First-principles data

With transition-state theory on r2SCAN+rVV10, we obtain for tetrakis(tert-butoxo)hafnium adsorbed on a full inhibitor layer of bis(dimethylamino)dimethylsilane (bound by SiMe2(NMe2)2 → SiC4H12N* + C2H6N*; 1.3 per nm²) on bare tungsten(110) (at a gas pressure of 10 Pa, in a 1.48 nm² simulation cell) (remark: not checked against measurements; with estimated vibrations) a log10 of the equilibrium fractional coverage by the intact molecule, ignoring reactions (250 °C) of -9.0.
Calculations on acetic acid adsorbed on bare ruthenium(0001) (at a gas pressure of 10 Pa, in a 1.01 nm² simulation cell) with transition-state theory on rev-vdW-DF2//r2SCAN+rVV10 (remark: this method missed its lab check on desorption) yield a log10 of the equilibrium fractional coverage by the intact molecule, ignoring reactions (250 °C) of -3.9.
Calculations on H2 adsorbed on H-passivated Si(100)-2×1 with each dimer atom bonded to one H (at a gas pressure of 10 Pa, in a 1.18 nm² simulation cell) with transition-state theory on ωB97M-V//r2SCAN+rVV10 (remark: not checked against measurements) yield a log10 of the equilibrium fractional coverage by the intact molecule, ignoring reactions (250 °C) of -7.3.
With transition-state theory on rev-vdW-DF2//r2SCAN+rVV10, we obtain for RuO4 adsorbed on a full inhibitor layer of butanoic acid (bound by nPrCOOH + OH* → C4H7O2* + H2O; 3.4 per nm²), less one molecule per cell, on a-SiO₂ with a surface OH coverage of 4.1 per nm² (at a gas pressure of 10 Pa, in a 1.45 nm² simulation cell) (remark: not checked against measurements; one patch of a glass that a learned potential made; the slab has a lower form; with estimated vibrations) a log10 of the equilibrium fractional coverage by the intact molecule, ignoring reactions (250 °C) of -8.5.
Calculations on H2O adsorbed on a full inhibitor layer of butylamine (bound by BuNH2 + OH* → C4H10N* + H2O; 4.2 per nm²) on a-HfO₂ with a surface OH coverage of 6.7 per nm² (at a gas pressure of 10 Pa, in a 1.19 nm² simulation cell) with transition-state theory on r2SCAN+rVV10 (remark: this method missed its lab check on layers' densities and losses; one patch of a glass that a learned potential made) yield a log10 of the equilibrium fractional coverage by the intact molecule, ignoring reactions (250 °C) of -4.4.
Calculations on bis(cyclopentadienyl)ruthenium adsorbed on a full inhibitor layer of acetic acid (bound by AcOH + NH2* → C2H3O2* + NH3; 4.3 per nm²) on amorphous Si3N4 with 4.3 NH2 and 4.3 NH per nm² (1.16 nm² cell, gas at 10 Pa) with transition-state theory on rev-vdW-DF2//r2SCAN+rVV10 (remark: not checked against measurements; one patch of a glass that a learned potential made; the slab has a lower form; with estimated vibrations) yield a log10 of the equilibrium fractional coverage by the intact molecule, ignoring reactions (250 °C) of -6.7.
Calculations on tricarbonyl(2,3-dimethylbutadiene)ruthenium adsorbed on a full inhibitor layer of bis(dimethylamino)dimethylsilane (bound by SiMe2(NMe2)2 → SiC4H12N* + C2H6N*; 1.1 per nm²), less one molecule per cell, on bare TiN(100) (1.78 nm² cell, gas at 10 Pa) with transition-state theory on rev-vdW-DF2//r2SCAN+rVV10 (remark: not checked against measurements; with estimated vibrations) yield a log10 of the equilibrium fractional coverage by the intact molecule, ignoring reactions (250 °C) of -4.8.
With transition-state theory on r2SCAN+rVV10, we obtain for tricarbonyl(trimethylenemethane)ruthenium adsorbed on a full inhibitor layer of 2,2,6,6-tetramethyl-3,5-heptanedione (enol) (bound by Hthd → C11H19O2* + ½ H2; 1.3 per nm²) on bare Cu(111) (1.48 nm² cell, gas at 10 Pa) (remark: not checked against measurements; the inhibitors move aside, over an unknown barrier; with estimated vibrations) a log10 of the equilibrium fractional coverage by the intact molecule, ignoring reactions (250 °C) of -6.7.
With transition-state theory on optB88-vdW//r2SCAN+rVV10, we obtain for MoCl5 adsorbed on a full inhibitor layer of 3-hexyne (bound by hexyne → C6H9* + ½ H2; 3.3 per nm²), less one molecule per cell, on bare Mo(110) (1.54 nm² cell, gas at 10 Pa) (remark: not checked against measurements; with estimated vibrations) a log10 of the equilibrium fractional coverage by the intact molecule, ignoring reactions (400 °C) of 0.0.
Calculations on Si2H6 adsorbed on Cl-terminated Si₀.₅Ge₀.₅(100)-(2×1) (one Cl per dimer atom) (at a gas pressure of 10 Pa, in a 1.22 nm² simulation cell) with transition-state theory on ωB97M-V//r2SCAN+rVV10 (remark: not checked against measurements; a lower, reacted state exists; one random arrangement of the alloy) yield a log10 of the equilibrium fractional coverage by the intact molecule, ignoring reactions (250 °C) of -8.7.
Calculations on methoxo(methyl)bis(methylcyclopentadienyl)hafnium adsorbed on amorphous Ta2O5 with 4.7 OH per nm² (1.27 nm² cell, gas at 10 Pa) with transition-state theory on rev-vdW-DF2//r2SCAN+rVV10 (remark: not checked against measurements; one patch of a glass that a learned potential made; the adsorbed molecule has a nearly broken bond; the slab has a lower form) yield a log10 of the equilibrium fractional coverage by the intact molecule, ignoring reactions (250 °C) of -3.3.